First-principles data

| Crystal | Functional | Remark | Pressure [GPa] |
|---|---|---|---|
| glassy C0.55Si0.45 (2.660 g/cm3) | r²SCAN+rVV10 | a learned potential made the glass; the glass is under strong stress | -12.5 |
| amorphous Si52C23H18B7 at 1.902 g/cm³ | r²SCAN+rVV10 | a learned potential made the glass | -3.7 |
| amorphous Si62B30C8 at 2.505 g/cm³ | r²SCAN+rVV10 | a learned potential made the glass | -0.9 |
| glassy C–H (91 at.% C and 9 at.% H, 3.464 g/cm3) | r²SCAN+rVV10 | a learned potential made the glass; the glass is under strong stress | 42.5 |